DFT results

AuCrTe2 [R-3m] was studied in hybrid DFT (HSE06) (remark: doubtful: it includes the strain energy of another functional's geometry), where its formation energy equals -0.3 eV/atom.
AgCuLi10O8 [C2/m] was studied in DFT (LDA) (remark: doubtful), where its hole conductivity effective mass (directional harmonic mean) equals 3.885 m_e.
Ba2PbSr2Te5 [Amm2] was studied in HSE12s (remark: doubtful: it includes the strain energy of another functional's geometry), where its mixing enthalpy with respect to I4/mmm Sr4PbTe5 and I4/mmm Ba4PbTe5 equals 14.68 meV per atom.
Ni_Mg in C3Mg2 [Pnnm] (12.5% Ni doping) was studied in GW (G0W0 from r²SCAN), where its calculated highest occupied to lowest unoccupied eigenvalue gap equals 1.457 eV.